Calculated properties

Formula & Space group & Functional & Remark & Result \\
\hline
MgCd5Se4Te2 & No. 156 & DFT-r2SCAN & without LO-TO splitting & top optical phonon 263 cm⁻¹ \\
HfRh2Ni & No. 123 & SevenNet-l3i5 (machine-learned potential) & - & volume 14.8 Å³ per atom \\